{"compound": "O⁺ fragment ion production via e⁻ + ZrO(OH)2 → Zr(OH)2 + O⁺ + 2e⁻ in the gas phase", "method": "r²SCAN-D4//ωB97X-D3(BJ)", "remark": "not checked against measurements; a ground state's spin is unsure", "thermochemical threshold energy at 0 K [eV]": 21.19}
{"compound": "electron-induced dipolar dissociation of gaseous ZrF3(OH) into ZrF3⁺ and OH⁻", "method": "PBE0-D3(BJ)//ωB97X-D3(BJ)", "remark": "not checked against measurements", "thermochemical threshold energy at 0 K [eV]": 11.73}
{"compound": "F⁺ fragment ion production via e⁻ + CHF2OCH3 → CH3OCHF + F⁺ + 2e⁻ in the gas phase", "system": "parent molecule: difluoromethyl methyl ether", "method": "CCSD(T)//ωB97X-D3(BJ)", "thermochemical threshold energy at 0 K [eV]": 22.64}
{"compound": "the gas-phase dissociative ionization e⁻ + CF3COOH → CF3CO⁺ + OH + 2 e⁻", "system": "parent molecule: trifluoroacetic acid", "method": "PBE0-D3(BJ)//ωB97X-D3(BJ)", "thermochemical threshold energy at 0 K [eV]": 13.35}
{"compound": "the gas-phase ion-pair formation e⁻ + GeHCl2 → GeCl2⁺ + H⁻ + e⁻", "method": "CCSD(T)//ωB97X-D3(BJ)", "remark": "not checked against measurements", "thermochemical threshold energy at 0 K [eV]": 10.73}
{"compound": "the gas-phase dissociative ionization e⁻ + MnH(CO)3 → MnH(CO)2⁺ + CO + 2 e⁻", "method": "r²SCAN-D4//ωB97X-D3(BJ)", "remark": "not checked against measurements; a ground state's spin is unsure", "thermochemical threshold energy at 0 K [eV]": 8.86}
{"compound": "gas-phase dissociative ionization e⁻ + Ge(OH)(OtBu) → Ge(OtBu)⁺ + OH + 2 e⁻", "method": "B2GP-PLYP-D3(BJ)//ωB97X-D3(BJ)", "remark": "not checked against measurements", "thermochemical threshold energy at 0 K [eV]": 10.58}
{"compound": "electron-impact cracking of W(CO)4 gas to W(CO)3⁺ + CO + 2e⁻", "method": "r²SCAN-D4//ωB97X-D3(BJ)", "remark": "not checked against measurements", "thermochemical threshold energy at 0 K [eV]": 10.32}